* PtCoSe4, substitutional Ga impurity at the Co site (Ga_Co) in a sheet, 1 in 6: BEEF-vdW electronic density of states near the Fermi level (within about 0.4 eV) 0.798 states/eV per atom